| compound | case | functional | remark | ΔE$_{el}$ for the reaction [eV] | reaction free energy ΔG(T = 200 °C, p$_{i}$ = 1 bar for each gas) [eV] | reaction free energy ΔG(T = 300 °C, p$_{i}$ = 1 bar for each gas) [eV] | reaction free energy ΔG(T = 400 °C, p$_{i}$ = 1 bar for each gas) [eV] |
|---|---|---|---|---|---|---|---|
| the reaction Rh(acac)(CO)2(g) + 19/4 O2(g) → Rh(s) + 3 CO2(g) + 4 CO(g) + 7/2 H2O(g) | acac: acetylacetonate | RPBE//rev-vdW-DF2 | this method missed its lab check, putting depositions too far uphill | -15.90 | -19.31 | -19.99 | -20.65 |
| reaction 1/2 [RuF5]2(g) + 5/4 [AlH(CH3)2]2(g) → Ru(s) + 5/2 Al(CH3)2F(g) + 5/2 HF(g) | - | r2SCAN+rVV10//rev-vdW-DF2 | this method missed its lab check, putting depositions too far uphill | -5.66 | -8.05 | -8.56 | -9.06 |
| net ALD cycle MoCl$_{5}$ (g) + 5/3 (CH$_{3}$)$_{3}$CNH$_{2}$ (g) → Mo (s) + 5/3 CH$_{3}$C(CH$_{2}$)CH$_{3}$ (g) + 5/6 N$_{2}$ (g) + 5 HCl (g) | - | rev-vdW-DF2 | this method missed its lab check, putting depositions too far uphill | 3.23 | -0.66 | -1.33 | -2.00 |
| the reaction Ir(acac)3(g) + 9 HCOOH(g) → Ir(s) + 24 CO(g) + 39/2 H2(g) | acac: acetylacetonate | r2SCAN+rVV10//rev-vdW-DF2 | this method missed its lab check, putting depositions too far uphill | 34.09 | 6.29 | 1.60 | -3.11 |